Computed values

ferroelectric LiNbO3 (space group R3c), Fe on Li's site
functional: DD-RSH-CAM
remark: this charge state isn't settled
nearest-neighbor Fe-O distance (charge state +7): 1.91 Å
Fe displacement from the ideal lattice site, charge state +7: 0.27 Å
nearest-neighbor Fe-O distance (charge state +6): 1.90 Å
Fe displacement from the ideal lattice site, charge state +6: 0.25 Å
nearest-neighbor Fe-O distance (charge state +2): 1.99 Å
Fe displacement from the ideal lattice site, charge state +2: 0.10 Å

Aurivillius-phase SBT (space group Cmc21), Fe incorporated on the Ta sublattice (FeTa)
functional: hybrid DFT (HSE06)
remark: this charge state isn't settled
nearest-neighbor Fe-O distance (charge state +3): 1.74 Å
Fe displacement from the ideal lattice site, charge state +3: 0.30 Å

B-tantala, Fe incorporated on the Ta sublattice (FeTa)
functional: DD-RSH-CAM
nearest-neighbor Fe-O distance (charge state -3): 1.97 Å
Fe displacement from the ideal lattice site, charge state -3: 0.05 Å

LiNbO3-type lithium tantalate, Fe at an interstitial site (Fe_{i})
functional: hybrid DFT (HSE06)
nearest-neighbor Fe-O distance (charge state +6): 1.84 Å
nearest-neighbor Fe-O distance (charge state 0): 2.07 Å